Formula, Symmetry, Functional, Result
InCuBaF7, C2/c, r2SCAN+U, occupation n_5p per Ba atom 5.9; Ba 5p-band center vs. VBM (occupied states) -8.84 eV; occupation n_3d per Cu atom 9.1; Cu 3d-band center vs. VBM (occupied states) -2.26 eV; occupation n_5s per In atom 0.4; In 5s-band center vs. VBM (occupied states) -5.01 eV
MgSe, I4/m, r2SCAN+rVV10, occupation n_4p per Se atom 5.4; Se 4p-band center vs. VBM (occupied states) -1.31 eV
AuCo4Sc5, P4/mmm, r2SCAN, occupation n_3d per Sc atom 2.0; centroid of the occupied Sc 3d PDOS (EF = 0) -1.71 eV; occupation n_3d per Co atom 7.9; centroid of the occupied Co 3d PDOS (EF = 0) -1.70 eV; occupation n_5d per Au atom 9.6; centroid of the occupied Au 5d PDOS (EF = 0) -5.21 eV
HfCrGa2, Pnma, r2SCAN, occupation n_5d per Hf atom 3.1; centroid of the occupied Hf 5d PDOS (EF = 0) -2.16 eV; occupation n_3d per Cr atom 5.1; centroid of the occupied Cr 3d PDOS (EF = 0) -2.07 eV; occupation n_4s per Ga atom 1.1; centroid of the occupied Ga 4s PDOS (EF = 0) -6.70 eV
CuNi2Y5, I4/mcm, r2SCAN, occupation n_4d per Y atom 2.1; centroid of the occupied Y 4d PDOS (EF = 0) -1.65 eV; occupation n_3d per Ni atom 8.9; centroid of the occupied Ni 3d PDOS (EF = 0) -2.05 eV; occupation n_3d per Cu atom 9.7; centroid of the occupied Cu 3d PDOS (EF = 0) -2.97 eV
MoLa2Ba3O9, P-3m1, r2SCAN, occupation n_5p per Ba atom 5.9; Ba 5p-band center vs. VBM (occupied states) -11.67 eV; occupation n_5d per La atom 1.4; La 5d-band center vs. VBM (occupied states) -2.08 eV; occupation n_4f per La atom 0.3; La 4f-band center vs. VBM (occupied states) -0.90 eV
AuNi6Mo, P4/mmm, r2SCAN, occupation n_4d per Mo atom 5.3; centroid of the occupied Mo 4d PDOS (EF = 0) -3.69 eV; occupation n_3d per Ni atom 8.8; centroid of the occupied Ni 3d PDOS (EF = 0) -1.96 eV; occupation n_5d per Au atom 9.7; centroid of the occupied Au 5d PDOS (EF = 0) -5.16 eV
C16H20N2O6, P-1, r2SCAN+rVV10, occupation n_2p per C atom 2.8; C 2p-band center vs. VBM (occupied states) -4.96 eV; occupation n_1s per H atom 0.7; H 1s-band center vs. VBM (occupied states) -5.57 eV; occupation n_2p per O atom 4.6; O 2p-band center vs. VBM (occupied states) -3.26 eV